Computed values

[DFT-r2SCAN] rhombohedral Mo₃Se₄ (R3̄, rhombohedral): K_0 = 31 GPa
[DFT-r2SCAN] rhombohedral Be₃ZnTe₄ (R3m, rhombohedral): K_0 = 56 GPa
[DFT-r2SCAN] monoclinic RuAlO₄ (P2₁/c, monoclinic): K_0 = 235 GPa
[DFT-r2SCAN] tetragonal GaCuSr₂O₃S (P4/nmm, tetragonal): K_0 = 104 GPa